Formula, Symmetry, System, Method, Result
Ca2Cu2Al, Immm, (310) surface, r2SCAN meta-GGA, work function φ 3.3 eV
tetragonal GaAl5Sb4As2, "P-4m2, #115", H_{i}, "the study of a defect (r²SCAN+rVV10, against HSE06's band edges)", "E_form (mid-gap Fermi level, growth conditions favoring the defect) 1.50 eV"
trigonal Rh6RuTe8 (20-21), "P-3m1, #164", -, r²SCAN+rVV10, surface energy per unit area 0.8 J m⁻²
rhombohedral Y3Bi12IrO24, "R-3, #148", -, r2SCAN meta-GGA, heat of formation -1.6 eV per atom
monoclinic HfTa3N6 (20-1), "P2_1/m, #11", -, r2SCAN meta-GGA, surface energy per unit area 1.4 J m⁻²
monoclinic K3SbO, "Cm, #8", -, HSE06 hybrid DFT, calculated minimum direct band gap 1.67 eV
triclinic Rb18Ti4O17, "P-1, #2", -, r2SCAN meta-GGA, calculated band gap 1.2 eV
BaSc2Hf4Se12, P-31m, -, r²SCAN+rVV10, modulus of rigidity (G) 23 GPa; Young's modulus 57 GPa